Relaxed structures from a DFT study of these cases:
- H2O adsorbed on a full inhibitor layer of butylphosphonic acid (bound by BuPO3H2 → PC4H10O3* + ½ H2; 5.6 per nm²) on bare TiN(100)
- the reaction C4H10O3P* + H2O → BuPO3H2 + OH* at a full inhibitor layer of butylphosphonic acid (bound by BuPO3H2 → PC4H10O3* + ½ H2; 5.6 per nm²) on bare TiN(100)

They can include metastable forms and reference structures, such as a clean host or a free molecule. Learned potentials proposed many of the starting structures, and made any amorphous part.

A slab (C40H102N80O31P10Ti80), relaxed in r2SCAN+rVV10 with the first 80 atoms held:
343
Lattice="13.3585 0 0 0 13.3585 0 0 0 30" pbc="T T F"
N 0 0 6
N 6.679 0 6
Ti 4.676 0.668 6
Ti 11.355 0.668 6
N 2.672 1.336 6
N 9.351 1.336 6
Ti 0.668 2.004 6
Ti 7.347 2.004 6
N 5.343 2.672 6
N 12.023 2.672 6
Ti 3.34 3.34 6
Ti 10.019 3.34 6
N 1.336 4.008 6
N 8.015 4.008 6
Ti 6.011 4.676 6
Ti 12.691 4.676 6
N 4.008 5.343 6
N 10.687 5.343 6
Ti 2.004 6.011 6
Ti 8.683 6.011 6
N 0 6.679 6
N 6.679 6.679 6
Ti 4.676 7.347 6
Ti 11.355 7.347 6
N 2.672 8.015 6
N 9.351 8.015 6
Ti 0.668 8.683 6
Ti 7.347 8.683 6
N 5.343 9.351 6
N 12.023 9.351 6
Ti 3.34 10.019 6
Ti 10.019 10.019 6
N 1.336 10.687 6
N 8.015 10.687 6
Ti 6.011 11.355 6
Ti 12.691 11.355 6
N 4.008 12.023 6
N 10.687 12.023 6
Ti 2.004 12.691 6
Ti 8.683 12.691 6
Ti 0 0 8.112
Ti 6.679 0 8.112
N 4.676 0.668 8.112
N 11.355 0.668 8.112
Ti 2.672 1.336 8.112
Ti 9.351 1.336 8.112
N 0.668 2.004 8.112
N 7.347 2.004 8.112
Ti 5.343 2.672 8.112
Ti 12.023 2.672 8.112
N 3.34 3.34 8.112
N 10.019 3.34 8.112
Ti 1.336 4.008 8.112
Ti 8.015 4.008 8.112
N 6.011 4.676 8.112
N 12.691 4.676 8.112
Ti 4.008 5.343 8.112
Ti 10.687 5.343 8.112
N 2.004 6.011 8.112
N 8.683 6.011 8.112
Ti 0 6.679 8.112
Ti 6.679 6.679 8.112
N 4.676 7.347 8.112
N 11.355 7.347 8.112
Ti 2.672 8.015 8.112
Ti 9.351 8.015 8.112
N 0.668 8.683 8.112
N 7.347 8.683 8.112
Ti 5.343 9.351 8.112
Ti 12.023 9.351 8.112
N 3.34 10.019 8.112
N 10.019 10.019 8.112
Ti 1.336 10.687 8.112
Ti 8.015 10.687 8.112
N 6.011 11.355 8.112
N 12.691 11.355 8.112
Ti 4.008 12.023 8.112
Ti 10.687 12.023 8.112
N 2.004 12.691 8.112
N 8.683 12.691 8.112
Ti 4.675 0.672 10.228
Ti 11.356 0.666 10.222
Ti 0.668 2.008 10.228
Ti 7.348 2.001 10.222
Ti 3.341 3.338 10.222
Ti 10.018 3.343 10.229
Ti 6.011 4.679 10.229
Ti 12.693 4.673 10.222
Ti 2.004 6.015 10.228
Ti 8.686 6.009 10.222
Ti 4.677 7.345 10.222
Ti 11.355 7.35 10.229
Ti 0.669 8.679 10.222
Ti 7.346 8.687 10.229
Ti 3.338 10.024 10.229
Ti 10.021 10.017 10.222
Ti 6.013 11.351 10.222
Ti 12.69 11.359 10.228
Ti 2.005 12.688 10.221
Ti 8.682 12.694 10.228
N 0.001 0.002 10.256
N 6.678 0 10.255
N 2.671 1.336 10.255
N 9.353 1.337 10.256
N 5.345 2.673 10.256
N 12.022 2.672 10.255
N 1.338 4.009 10.256
N 8.014 4.007 10.255
N 4.007 5.343 10.255
N 10.689 5.345 10.256
N 0 6.679 10.255
N 6.682 6.681 10.256
N 2.674 8.017 10.256
N 9.35 8.015 10.255
N 5.342 9.35 10.256
N 12.025 9.353 10.256
N 1.335 10.686 10.256
N 8.017 10.688 10.256
N 4.009 12.024 10.256
N 10.686 12.023 10.255
N 4.669 0.685 12.305
N 11.361 0.652 12.285
N 0.661 2.02 12.304
N 7.354 1.988 12.285
N 3.346 3.324 12.283
N 10.012 3.356 12.304
N 6.005 4.693 12.304
N 12.697 4.659 12.285
N 1.997 6.029 12.305
N 8.689 5.995 12.285
N 4.682 7.331 12.284
N 11.348 7.364 12.305
N 0.674 8.667 12.284
N 7.34 8.7 12.304
N 3.333 10.036 12.304
N 10.025 10.003 12.285
N 6.017 11.338 12.284
N 12.684 11.372 12.303
N 2.009 12.675 12.283
N 8.676 12.708 12.303
Ti 6.685 0.002 12.375
Ti 13.357 0.004 12.359
Ti 2.676 1.336 12.375
Ti 9.351 1.339 12.359
Ti 5.343 2.675 12.359
Ti 12.028 2.673 12.375
Ti 1.335 4.011 12.359
Ti 8.021 4.008 12.375
Ti 4.013 5.346 12.375
Ti 10.686 5.347 12.359
Ti 0.006 6.68 12.375
Ti 6.68 6.682 12.359
Ti 2.67 8.018 12.36
Ti 9.356 8.017 12.376
Ti 5.348 9.351 12.376
Ti 12.022 9.354 12.36
Ti 1.342 10.688 12.376
Ti 8.013 10.69 12.358
Ti 4.008 12.025 12.36
Ti 10.692 12.023 12.375
O 0.2 0.099 14.442
O 2.495 1.207 14.35
O 9.551 1.438 14.445
O 11.846 2.545 14.351
O 5.545 2.772 14.444
O 7.84 3.88 14.351
O 1.538 4.107 14.444
O 3.831 5.216 14.351
O 10.89 5.443 14.447
O 13.183 6.552 14.352
O 6.88 6.779 14.444
O 9.174 7.888 14.352
O 2.871 8.115 14.444
O 5.165 9.222 14.352
O 12.224 9.449 14.444
O 1.158 10.559 14.35
O 8.214 10.787 14.443
O 10.508 11.896 14.351
O 4.209 12.122 14.443
O 6.502 13.23 14.351
P 1.31 0.826 15.223
P 10.662 2.163 15.224
P 6.655 3.499 15.224
P 2.647 4.834 15.225
P 12 6.171 15.226
P 7.989 7.507 15.225
P 3.981 8.841 15.226
P 13.333 10.178 15.225
P 9.324 11.515 15.224
P 5.319 12.849 15.224
H 8.922 0.256 15.288
H 4.917 1.59 15.289
H 0.91 2.925 15.288
H 10.263 4.262 15.293
H 6.252 5.598 15.291
H 2.242 6.932 15.292
H 11.596 8.269 15.293
H 7.586 9.606 15.289
H 3.58 10.94 15.289
H 12.931 12.277 15.285
O 4.767 0.799 15.89
O 0.758 2.134 15.888
O 10.113 3.47 15.895
O 6.104 4.806 15.892
O 2.094 6.14 15.893
O 11.447 7.478 15.894
O 7.437 8.814 15.891
O 3.43 10.15 15.891
O 12.779 11.487 15.887
O 8.772 12.823 15.889
H 11.323 0.164 16.294
H 7.318 1.502 16.294
H 3.316 2.837 16.287
H 12.664 4.175 16.299
H 8.652 5.511 16.299
H 4.639 6.844 16.301
H 0.635 8.184 16.308
H 9.986 9.52 16.299
H 5.978 10.852 16.298
H 1.972 12.187 16.294
C 11.196 1.195 16.633
C 7.19 2.532 16.633
C 3.183 3.866 16.631
C 12.537 5.206 16.637
C 8.523 6.543 16.636
C 4.512 7.876 16.638
C 0.507 9.218 16.639
C 9.857 10.552 16.635
C 5.85 11.884 16.635
C 1.843 13.219 16.633
H 2.838 0.25 16.857
H 12.193 1.582 16.856
H 8.186 2.921 16.856
H 4.177 4.257 16.857
H 0.174 5.595 16.859
H 9.519 6.933 16.859
H 5.508 8.264 16.861
H 1.503 9.608 16.862
H 10.852 10.941 16.859
H 6.847 12.272 16.859
H 9.321 0.883 17.672
H 5.315 2.222 17.67
H 1.306 3.553 17.666
H 10.658 4.909 17.672
H 6.647 6.235 17.674
H 2.635 7.569 17.678
H 11.989 8.913 17.675
H 7.979 10.244 17.671
H 3.974 11.577 17.671
H 13.326 12.905 17.669
C 10.323 1.255 17.887
C 6.317 2.593 17.887
C 2.311 3.913 17.887
C 11.664 5.268 17.891
C 7.649 6.606 17.889
C 3.638 7.939 17.892
C 12.989 9.29 17.889
C 8.981 10.615 17.887
C 4.976 11.947 17.887
C 0.968 13.279 17.885
H 0.86 0.963 18.206
H 10.216 2.297 18.208
H 6.212 3.634 18.211
H 2.215 4.949 18.23
H 11.57 6.309 18.222
H 7.545 7.648 18.211
H 3.534 8.982 18.213
H 12.878 10.336 18.198
H 8.877 11.657 18.209
H 4.871 12.989 18.209
H 3.086 2.047 18.608
H 12.423 3.405 18.644
H 7.093 0.743 18.652
H 8.423 4.757 18.658
H 4.413 6.092 18.663
H 0.406 7.455 18.694
H 9.756 8.767 18.658
H 5.748 10.098 18.658
H 1.749 11.435 18.658
H 11.101 12.767 18.658
C 10.931 0.432 19.017
C 6.923 1.765 19.014
C 2.915 3.059 18.996
C 12.261 4.426 19.013
C 8.255 5.781 19.019
C 4.245 7.116 19.023
C 0.234 8.485 19.033
C 9.587 9.791 19.018
C 5.58 11.122 19.017
C 1.576 12.458 19.016
H 11.921 0.831 19.261
H 7.914 2.164 19.259
H 3.904 3.453 19.253
H 13.253 4.813 19.271
H 9.245 6.18 19.263
H 5.237 7.515 19.263
H 1.224 8.887 19.275
H 10.577 10.189 19.262
H 6.571 11.52 19.262
H 2.564 12.861 19.262
H 1.069 2.568 20.025
H 10.397 3.969 20.034
H 5.082 1.289 20.061
H 6.411 5.313 20.064
H 2.405 6.642 20.085
H 11.75 8.028 20.082
H 7.745 9.318 20.065
H 3.738 10.65 20.064
H 13.092 11.983 20.06
H 9.089 13.317 20.064
C 2.053 2.991 20.249
C 10.07 0.394 20.271
C 6.063 1.725 20.269
C 11.386 4.377 20.258
C 7.394 5.744 20.273
C 3.386 7.081 20.278
C 12.729 8.471 20.286
C 8.726 9.754 20.272
C 4.719 11.086 20.271
C 0.714 12.419 20.27
H 0.55 0.066 20.666
H 9.904 1.4 20.667
H 5.897 2.73 20.666
H 1.897 3.982 20.683
H 11.228 5.379 20.673
H 7.233 6.75 20.67
H 3.221 8.087 20.672
H 12.556 9.486 20.655
H 8.561 10.76 20.667
H 4.555 12.093 20.666
H 2.518 2.362 21.012
H 11.828 3.74 21.031
H 6.535 1.129 21.053
H 7.861 5.146 21.058
H 3.858 6.49 21.066
H 13.203 7.895 21.082
H 9.198 9.161 21.058
H 5.19 10.492 21.058
H 1.184 11.823 21.055
H 10.541 13.158 21.057
H 13.106 5.292 21.812
O 0.577 5.674 22.115
H 0.537 5.612 23.072

A slab (C40H102N80O31P10Ti80), relaxed in r2SCAN+rVV10 with the first 80 atoms held:
343
Lattice="13.3585 0 0 0 13.3585 0 0 0 30" pbc="T T F"
N 0 0 6
N 6.679 0 6
Ti 4.676 0.668 6
Ti 11.355 0.668 6
N 2.672 1.336 6
N 9.351 1.336 6
Ti 0.668 2.004 6
Ti 7.347 2.004 6
N 5.343 2.672 6
N 12.023 2.672 6
Ti 3.34 3.34 6
Ti 10.019 3.34 6
N 1.336 4.008 6
N 8.015 4.008 6
Ti 6.011 4.676 6
Ti 12.691 4.676 6
N 4.008 5.343 6
N 10.687 5.343 6
Ti 2.004 6.011 6
Ti 8.683 6.011 6
N 0 6.679 6
N 6.679 6.679 6
Ti 4.676 7.347 6
Ti 11.355 7.347 6
N 2.672 8.015 6
N 9.351 8.015 6
Ti 0.668 8.683 6
Ti 7.347 8.683 6
N 5.343 9.351 6
N 12.023 9.351 6
Ti 3.34 10.019 6
Ti 10.019 10.019 6
N 1.336 10.687 6
N 8.015 10.687 6
Ti 6.011 11.355 6
Ti 12.691 11.355 6
N 4.008 12.023 6
N 10.687 12.023 6
Ti 2.004 12.691 6
Ti 8.683 12.691 6
Ti 0 0 8.112
Ti 6.679 0 8.112
N 4.676 0.668 8.112
N 11.355 0.668 8.112
Ti 2.672 1.336 8.112
Ti 9.351 1.336 8.112
N 0.668 2.004 8.112
N 7.347 2.004 8.112
Ti 5.343 2.672 8.112
Ti 12.023 2.672 8.112
N 3.34 3.34 8.112
N 10.019 3.34 8.112
Ti 1.336 4.008 8.112
Ti 8.015 4.008 8.112
N 6.011 4.676 8.112
N 12.691 4.676 8.112
Ti 4.008 5.343 8.112
Ti 10.687 5.343 8.112
N 2.004 6.011 8.112
N 8.683 6.011 8.112
Ti 0 6.679 8.112
Ti 6.679 6.679 8.112
N 4.676 7.347 8.112
N 11.355 7.347 8.112
Ti 2.672 8.015 8.112
Ti 9.351 8.015 8.112
N 0.668 8.683 8.112
N 7.347 8.683 8.112
Ti 5.343 9.351 8.112
Ti 12.023 9.351 8.112
N 3.34 10.019 8.112
N 10.019 10.019 8.112
Ti 1.336 10.687 8.112
Ti 8.015 10.687 8.112
N 6.011 11.355 8.112
N 12.691 11.355 8.112
Ti 4.008 12.023 8.112
Ti 10.687 12.023 8.112
N 2.004 12.691 8.112
N 8.683 12.691 8.112
Ti 4.675 0.672 10.228
Ti 11.356 0.666 10.222
Ti 0.667 2.008 10.228
Ti 7.349 2.001 10.222
Ti 3.341 3.337 10.222
Ti 10.019 3.344 10.229
Ti 6.011 4.679 10.228
Ti 12.692 4.673 10.223
Ti 2.003 6.015 10.228
Ti 8.686 6.008 10.222
Ti 4.677 7.344 10.221
Ti 11.355 7.349 10.23
Ti 0.67 8.68 10.222
Ti 7.346 8.685 10.227
Ti 3.339 10.022 10.227
Ti 10.021 10.015 10.221
Ti 6.012 11.352 10.221
Ti 12.691 11.359 10.228
Ti 2.006 12.689 10.222
Ti 8.682 12.694 10.228
N 0.002 0.002 10.256
N 6.678 -0.001 10.255
N 2.671 1.336 10.256
N 9.353 1.338 10.256
N 5.346 2.673 10.256
N 12.022 2.671 10.256
N 1.338 4.009 10.256
N 8.015 4.007 10.255
N 4.007 5.343 10.255
N 10.689 5.345 10.259
N -0.001 6.679 10.256
N 6.681 6.68 10.256
N 2.674 8.017 10.256
N 9.351 8.014 10.256
N 5.343 9.35 10.255
N 12.025 9.352 10.255
N 1.335 10.687 10.254
N 8.017 10.688 10.254
N 4.009 12.025 10.255
N 10.686 12.022 10.254
N 4.668 0.685 12.304
N 11.36 0.651 12.285
N 0.66 2.022 12.303
N 7.354 1.987 12.283
N 3.346 3.324 12.284
N 10.013 3.356 12.305
N 6.005 4.692 12.305
N 12.697 4.659 12.285
N 1.998 6.028 12.303
N 8.69 5.994 12.284
N 4.682 7.33 12.284
N 11.349 7.363 12.31
N 0.675 8.668 12.284
N 7.339 8.698 12.303
N 3.333 10.036 12.303
N 10.025 10.001 12.28
N 6.017 11.338 12.282
N 12.684 11.373 12.303
N 2.01 12.677 12.285
N 8.675 12.707 12.304
Ti 0 0.004 12.359
Ti 6.684 -0.001 12.374
Ti 2.677 1.338 12.377
Ti 9.349 1.34 12.36
Ti 5.345 2.675 12.36
Ti 12.026 2.671 12.379
Ti 1.334 4.011 12.36
Ti 8.023 4.009 12.375
Ti 4.012 5.343 12.376
Ti 10.69 5.344 12.366
Ti 0.006 6.68 12.378
Ti 6.677 6.681 12.359
Ti 2.671 8.018 12.36
Ti 9.357 8.013 12.377
Ti 5.348 9.352 12.375
Ti 12.024 9.355 12.355
Ti 1.343 10.689 12.373
Ti 8.013 10.686 12.355
Ti 4.006 12.026 12.359
Ti 10.691 12.024 12.372
O 9.165 7.879 14.349
O 1.166 10.569 14.35
O 10.505 11.883 14.345
O 6.496 13.229 14.348
O 0.202 0.111 14.446
O 2.489 1.226 14.356
O 9.54 1.448 14.446
O 11.842 2.536 14.357
O 5.553 2.769 14.442
O 7.849 3.879 14.352
O 1.529 4.113 14.444
O 3.828 5.213 14.351
O 13.195 6.542 14.356
O 6.875 6.768 14.445
O 2.872 8.114 14.444
O 5.166 9.222 14.351
O 12.232 9.465 14.436
O 8.212 10.765 14.432
O 4.201 12.124 14.443
O 10.906 5.426 14.463
P 1.306 0.843 15.23
P 10.663 2.149 15.233
P 6.666 3.492 15.224
P 2.642 4.834 15.224
P 12.004 6.183 15.23
P 7.985 7.496 15.225
H 11.616 8.295 15.24
P 3.982 8.841 15.225
P 13.338 10.194 15.222
P 9.317 11.5 15.21
P 5.312 12.85 15.223
H 8.911 0.244 15.265
H 4.918 1.591 15.288
H 0.881 2.938 15.301
H 10.289 4.248 15.336
H 6.252 5.587 15.295
H 2.243 6.934 15.295
H 7.577 9.591 15.286
H 3.575 10.94 15.287
H 12.942 12.295 15.279
O 11.44 7.509 15.845
O 4.763 0.8 15.889
O 0.746 2.146 15.903
O 10.142 3.455 15.936
O 6.111 4.795 15.898
O 2.099 6.142 15.897
O 7.431 8.803 15.892
O 3.43 10.149 15.89
O 12.782 11.503 15.88
O 8.749 12.807 15.858
H 11.334 0.125 16.237
H 7.323 1.487 16.28
H 3.292 2.831 16.293
H 8.67 5.506 16.3
H 4.637 6.845 16.304
H 0.628 8.202 16.321
H 9.99 9.512 16.288
H 5.973 10.853 16.295
H 1.973 12.207 16.304
H 12.593 4.223 16.466
C 11.179 1.138 16.616
C 7.204 2.517 16.625
C 3.183 3.865 16.628
C 8.528 6.536 16.636
C 4.513 7.878 16.638
C 0.508 9.24 16.641
C 9.85 10.543 16.625
C 5.845 11.884 16.633
C 1.845 13.239 16.64
C 12.528 5.287 16.703
H 8.203 2.898 16.845
H 4.189 4.243 16.825
H 2.841 0.27 16.859
H 12.162 1.533 16.882
H 0.188 5.648 16.871
H 9.519 6.941 16.851
H 5.511 8.263 16.859
H 1.508 9.625 16.854
H 10.842 10.94 16.852
H 6.841 12.272 16.856
H 9.293 0.723 17.597
H 5.329 2.223 17.664
H 1.346 3.555 17.744
H 6.661 6.21 17.682
H 2.636 7.584 17.68
H 12.005 8.93 17.699
H 7.972 10.219 17.654
H 3.968 11.578 17.671
H 13.332 12.93 17.685
C 10.27 1.13 17.846
H 10.687 5.111 17.823
C 6.336 2.577 17.882
C 2.353 3.944 17.91
C 11.673 5.564 17.944
C 7.661 6.59 17.895
C 3.641 7.951 17.892
C 12.998 9.335 17.895
C 8.97 10.596 17.875
C 4.971 11.946 17.886
C 0.976 13.304 17.897
H 11.522 6.642 18.022
H 0.87 0.988 18.216
H 10.109 2.157 18.183
H 6.248 3.617 18.214
H 2.25 4.991 18.216
H 7.546 7.631 18.216
H 3.541 8.995 18.208
H 12.865 10.387 18.17
H 8.856 11.636 18.199
H 4.869 12.988 18.21
H 7.083 0.709 18.63
H 9.762 8.754 18.641
H 11.067 12.647 18.606
H 3.178 2.12 18.688
H 12.539 2.98 18.696
H 8.461 4.752 18.673
H 4.409 6.105 18.672
H 0.474 7.552 18.748
H 5.743 10.095 18.651
H 1.748 11.459 18.676
C 10.881 0.306 18.974
C 6.933 1.732 19.001
C 3.033 3.155 19.023
C 8.267 5.771 19.032
C 4.245 7.131 19.026
C 9.577 9.773 19.005
C 5.577 11.117 19.014
C 1.586 12.486 19.028
C 0.274 8.584 19.06
H 11.863 0.714 19.231
H 7.931 2.11 19.244
H 4.036 3.562 19.182
C 12.287 5.067 19.255
H 13.354 5.325 19.271
H 9.244 6.19 19.301
H 5.239 7.526 19.264
H 1.254 9.022 19.279
H 10.56 10.182 19.261
H 6.568 11.513 19.258
H 2.579 12.882 19.264
C 12.1 3.579 19.498
H 11.036 3.341 19.55
H 6.406 5.278 20.034
H 7.732 9.274 20.034
H 9.029 13.184 20.003
H 5.09 1.277 20.055
H 11.81 5.619 20.074
H 2.399 6.684 20.085
H 11.813 8.106 20.142
H 3.733 10.651 20.061
H 13.107 12.03 20.088
C 10.013 0.248 20.222
H 1.296 2.684 20.227
C 6.079 1.697 20.26
C 2.27 3.165 20.337
C 7.379 5.718 20.267
C 3.387 7.109 20.282
C 12.78 8.584 20.321
C 8.707 9.717 20.253
C 4.717 11.08 20.269
C 0.731 12.464 20.287
H 12.552 3.26 20.44
H 9.854 1.247 20.639
H 0.571 0.117 20.672
H 5.932 2.701 20.665
H 2.107 4.191 20.677
H 7.198 6.719 20.666
H 3.233 8.118 20.675
H 12.581 9.604 20.66
H 8.531 10.717 20.657
H 4.56 12.085 20.67
H 6.545 1.088 21.038
H 9.178 9.12 21.037
H 10.475 12.993 20.999
H 2.819 2.634 21.119
H 7.835 5.122 21.06
H 3.85 6.515 21.072
H 13.275 8.054 21.137
H 5.185 10.479 21.052
H 1.202 11.877 21.078
H 0.036 5.592 21.405
O 0.412 5.715 22.283
H 0.814 4.867 22.488

A slab (C36H91N80O28P9Ti80), relaxed in r2SCAN+rVV10 with the first 80 atoms held:
324
Lattice="13.3585 0 0 0 13.3585 0 0 0 30" pbc="T T F"
N 0 0 6
N 6.679 0 6
Ti 4.676 0.668 6
Ti 11.355 0.668 6
N 2.672 1.336 6
N 9.351 1.336 6
Ti 0.668 2.004 6
Ti 7.347 2.004 6
N 5.343 2.672 6
N 12.023 2.672 6
Ti 3.34 3.34 6
Ti 10.019 3.34 6
N 1.336 4.008 6
N 8.015 4.008 6
Ti 6.011 4.676 6
Ti 12.691 4.676 6
N 4.008 5.343 6
N 10.687 5.343 6
Ti 2.004 6.011 6
Ti 8.683 6.011 6
N 0 6.679 6
N 6.679 6.679 6
Ti 4.676 7.347 6
Ti 11.355 7.347 6
N 2.672 8.015 6
N 9.351 8.015 6
Ti 0.668 8.683 6
Ti 7.347 8.683 6
N 5.343 9.351 6
N 12.023 9.351 6
Ti 3.34 10.019 6
Ti 10.019 10.019 6
N 1.336 10.687 6
N 8.015 10.687 6
Ti 6.011 11.355 6
Ti 12.691 11.355 6
N 4.008 12.023 6
N 10.687 12.023 6
Ti 2.004 12.691 6
Ti 8.683 12.691 6
Ti 0 0 8.112
Ti 6.679 0 8.112
N 4.676 0.668 8.112
N 11.355 0.668 8.112
Ti 2.672 1.336 8.112
Ti 9.351 1.336 8.112
N 0.668 2.004 8.112
N 7.347 2.004 8.112
Ti 5.343 2.672 8.112
Ti 12.023 2.672 8.112
N 3.34 3.34 8.112
N 10.019 3.34 8.112
Ti 1.336 4.008 8.112
Ti 8.015 4.008 8.112
N 6.011 4.676 8.112
N 12.691 4.676 8.112
Ti 4.008 5.343 8.112
Ti 10.687 5.343 8.112
N 2.004 6.011 8.112
N 8.683 6.011 8.112
Ti 0 6.679 8.112
Ti 6.679 6.679 8.112
N 4.676 7.347 8.112
N 11.355 7.347 8.112
Ti 2.672 8.015 8.112
Ti 9.351 8.015 8.112
N 0.668 8.683 8.112
N 7.347 8.683 8.112
Ti 5.343 9.351 8.112
Ti 12.023 9.351 8.112
N 3.34 10.019 8.112
N 10.019 10.019 8.112
Ti 1.336 10.687 8.112
Ti 8.015 10.687 8.112
N 6.011 11.355 8.112
N 12.691 11.355 8.112
Ti 4.008 12.023 8.112
Ti 10.687 12.023 8.112
N 2.004 12.691 8.112
N 8.683 12.691 8.112
Ti 4.68 0.671 10.228
Ti 11.361 0.67 10.221
Ti 0.664 2.005 10.226
Ti 7.35 2.004 10.224
Ti 3.34 3.331 10.225
Ti 10.018 3.345 10.234
Ti 6.01 4.68 10.231
Ti 12.689 4.678 10.228
Ti 2.005 6.011 10.224
Ti 8.687 6.009 10.228
Ti 4.676 7.342 10.222
Ti 11.354 7.355 10.224
N 2.67 8.014 10.249
Ti 0.656 8.662 10.207
Ti 7.339 8.689 10.234
Ti 3.361 10.012 10.222
Ti 10.025 10.009 10.219
N 1.337 10.685 10.23
Ti 6.015 11.355 10.222
Ti 12.67 11.357 10.217
N 4.01 12.024 10.249
N 10.683 12.023 10.249
Ti 2.009 12.711 10.213
Ti 8.689 12.694 10.237
N 6.684 0 10.257
N 2.672 1.338 10.255
N 9.355 1.338 10.261
N 5.346 2.674 10.259
N 12.022 2.674 10.257
N 1.336 4.007 10.26
N 8.014 4.009 10.259
N 4.005 5.34 10.259
N 10.688 5.347 10.268
N 6.681 6.681 10.259
N 13.357 6.673 10.256
N 9.346 8.014 10.258
N 5.346 9.349 10.258
N 12.025 9.351 10.251
N 8.02 10.689 10.261
N 0.001 13.356 10.259
Ti 1.334 10.685 12.204
N 11.366 0.649 12.283
N 4.671 0.683 12.303
N 0.661 2.013 12.301
N 7.356 1.989 12.288
N 3.344 3.319 12.287
N 10.013 3.363 12.314
N 5.999 4.692 12.306
N 12.695 4.659 12.29
N 1.993 6.022 12.297
N 8.687 5.998 12.29
N 4.675 7.332 12.285
N 11.349 7.37 12.296
Ti 2.66 8.012 12.349
N 0.675 8.687 12.296
N 7.333 8.704 12.312
N 3.318 10.037 12.301
N 10.023 10.003 12.264
N 6.02 11.339 12.287
N 12.706 11.356 12.31
Ti 4.014 12.029 12.341
N 2.011 12.662 12.279
N 8.687 12.707 12.323
Ti 6.693 0.003 12.375
Ti 2.673 1.327 12.384
Ti 9.352 1.338 12.369
Ti 5.34 2.67 12.365
Ti 12.031 2.671 12.378
Ti 1.334 4.007 12.371
Ti 8.019 4.011 12.385
Ti 4.008 5.341 12.387
Ti 10.689 5.353 12.391
Ti 0.009 6.682 12.392
Ti 6.671 6.687 12.367
Ti 9.349 8.022 12.383
Ti 12.035 9.342 12.442
Ti 5.334 9.354 12.384
Ti 8.014 10.696 12.364
Ti 10.702 12.022 12.352
Ti 13.356 13.346 12.398
O 13.205 6.565 14.343
O 0.197 0.027 14.393
O 2.489 1.163 14.352
O 11.858 2.555 14.351
O 7.818 3.891 14.355
O 1.525 4.077 14.446
O 3.809 5.202 14.358
O 6.847 6.79 14.444
O 9.14 7.904 14.354
O 2.795 8.063 14.397
O 5.065 9.262 14.366
O 12.078 9.456 14.368
O 10.604 11.841 14.376
O 4.23 12.137 14.422
O 6.524 13.234 14.362
O 9.565 1.438 14.456
O 5.535 2.763 14.452
O 10.895 5.529 14.465
O 8.27 10.788 14.453
H 11.805 10.346 14.642
H 3.512 11.039 15.134
P 1.289 0.735 15.191
P 10.667 2.195 15.226
P 6.637 3.504 15.231
P 2.632 4.8 15.235
P 12.008 6.277 15.248
P 7.951 7.531 15.222
H 11.743 8.45 15.235
P 3.814 8.919 15.162
P 9.391 11.491 15.234
P 5.338 12.844 15.224
H 8.986 0.237 15.306
H 4.909 1.571 15.318
H 0.875 2.828 15.316
H 10.296 4.316 15.278
H 6.202 5.599 15.302
H 2.122 6.874 15.322
H 7.579 9.63 15.286
O 3.086 10.24 15.596
O 4.773 0.774 15.914
O 0.747 2.029 15.901
O 10.109 3.514 15.859
O 6.074 4.806 15.901
O 2.081 6.091 15.936
O 11.53 7.609 15.875
O 7.381 8.841 15.872
O 8.85 12.797 15.906
H 1.998 12.068 16.123
H 5.987 10.813 16.228
H 11.372 0.228 16.307
H 7.333 1.518 16.296
H 3.298 2.791 16.264
H 12.64 4.255 16.293
H 8.598 5.548 16.332
H 10.057 9.469 16.259
H 4.481 7.054 16.423
C 1.785 13.049 16.548
C 11.2 1.252 16.649
C 7.182 2.544 16.64
C 3.158 3.811 16.63
C 8.472 6.587 16.648
C 9.961 10.497 16.615
C 5.856 11.831 16.605
C 12.51 5.281 16.65
C 4.287 8.1 16.679
H 10.979 10.853 16.817
H 2.728 0.1 16.916
H 12.182 1.668 16.885
H 8.17 2.951 16.871
H 4.144 4.201 16.889
H 0.143 5.658 16.905
H 9.469 6.974 16.88
H 6.852 12.207 16.855
H 5.25 8.536 16.96
H 13.2 12.485 17.312
H 2.289 7.898 17.499
H 1.234 3.529 17.592
H 10.603 4.988 17.644
H 6.547 6.37 17.623
H 3.985 11.425 17.616
H 9.321 0.891 17.669
H 5.301 2.207 17.662
H 8.122 10.204 17.707
C 0.783 12.898 17.69
C 3.285 8.208 17.827
C 4.966 11.846 17.848
C 10.308 1.297 17.889
C 6.299 2.582 17.888
C 2.247 3.826 17.86
C 11.612 5.323 17.887
C 7.561 6.686 17.874
C 9.139 10.549 17.901
H 0.55 0.522 18.111
H 3.199 9.255 18.136
H 10.166 2.338 18.198
H 6.183 3.619 18.224
H 11.532 6.356 18.242
H 7.496 7.731 18.197
H 4.798 12.881 18.168
H 2.187 4.844 18.259
H 1.584 11.017 18.342
H 9.064 11.584 18.254
H 2.894 1.881 18.502
H 7.076 0.728 18.638
H 12.299 3.422 18.603
H 9.861 8.653 18.606
H 8.222 4.802 18.665
H 3.885 6.328 18.669
H 5.805 10.037 18.656
H 11.131 12.843 18.691
C 1.34 11.991 18.783
C 2.769 2.881 18.937
C 10.928 0.506 19.035
C 6.903 1.746 19.01
C 12.174 4.439 18.995
C 8.076 5.829 19.024
C 3.708 7.354 19.016
C 9.763 9.677 18.986
C 5.6 11.062 18.992
H 2.288 12.411 19.136
H 3.77 3.203 19.244
H 10.785 10.022 19.183
H 6.576 11.5 19.23
H 11.906 0.936 19.282
H 7.891 2.144 19.264
H 13.179 4.784 19.256
H 9.067 6.185 19.325
H 4.672 7.713 19.396
H 12.806 11.36 19.644
H 1.716 6.962 19.77
H 0.868 2.432 19.881
H 6.153 5.442 19.946
H 5.059 1.254 20.042
H 10.305 4.021 20.016
H 3.766 10.565 20.04
C 0.396 11.802 19.962
C 2.673 7.35 20.131
H 7.943 9.306 20.105
H 9.093 13.351 20.074
C 1.861 2.798 20.155
C 11.305 4.4 20.243
C 7.138 5.827 20.222
C 4.734 11.028 20.244
C 10.06 0.458 20.284
C 6.036 1.692 20.259
C 8.956 9.679 20.277
H 0.172 12.757 20.444
H 2.496 8.36 20.508
H 1.733 3.779 20.619
H 6.997 6.839 20.611
H 4.545 12.038 20.617
H 9.865 1.462 20.669
H 5.865 2.694 20.662
H 11.187 5.399 20.671
H 8.869 10.69 20.683
H 0.833 11.142 20.714
H 2.27 2.123 20.911
H 6.506 1.093 21.043
H 11.74 3.757 21.011
H 7.526 5.209 21.034
H 2.991 6.732 20.973
H 9.419 9.051 21.04
H 5.214 10.461 21.044
H 10.542 13.242 21.078
